DFT results

amorphous InGaZnO4 of low density (4.75 g/cm³), Zn atom (bonded to 4 O; to 3 O without the defect; 3.87 Å from the defect) at an O vacancy (charge +2; the missing O was bonded to 3 In; nearest metals In at 2.3 Å, In at 2.5 Å, In at 2.7 Å, Ga at 3.2 Å and Ga at 3.6 Å) | r²SCAN (remark: not checked against measurements; a learned potential made the glass; without the cell's charged background, about 0.2 eV higher per unit of positive charge; with the core hole its sign may differ) | initial-state zinc 1s core-electron binding energy minus its mean value in the film without defects 0.78 eV | change in the atom's initial-state Zn 1s binding energy on introducing the defect 0.50 eV